DFT results

AgCuHgZnBr6 (space group P2221) was studied in r2SCAN+rVV10, where its bulk modulus equals 19 GPa.

Within DFT-r2SCAN, Hf3Ti2SnB8 (space group P-6m2) is found to have a resistivity at 300 K of a square wire 8 nm wide in r2SCAN of 26.3 μΩ cm.

Within r2SCAN+rVV10, the Ag2Mg7Cd4I18Br6 (3-1-21) surface (space group P312) is found to have a surface energy of 0.25 J/m2.

Y4PtS2 (space group Cmcm) was studied in DFT-r2SCAN, where its ratio of the second-greatest to the greatest of the three principal plasma energies equals 0.59, its share of sunlight that a flat surface absorbs equals 52 %, its plasmonic quality −ε1/ε2 at 1064 nm equals 0.16, its reflectance at 1064 nm equals 60 % and its contrast of the reflectance between polarisations at 1064 nm equals 26 points.